Simulation summary

Q: What does r²SCAN give for trigonal SrLaPt2Sb2 (P-3m1)?
A: The net moment is 0.0 μB per atom.